DFT results

amorphous Ga-Zn oxide (Ga:Zn = 5:1), Ga atom (bonded to 4 O; 3.93 Å from the defect) at interstitial H (charge -1; as a hydroxyl; nearest metals Ga at 2.4 Å, Ga at 2.5 Å, Ga at 2.5 Å, Ga at 2.7 Å and Ga at 2.9 Å) by HSE06 on r²SCAN geometries (remark: such values missed their lab check; a learned potential made the glass; metals trap two of the electrons; includes a lasting rearrangement of the glass) => ⁷¹Ga C_Q -10.9 MHz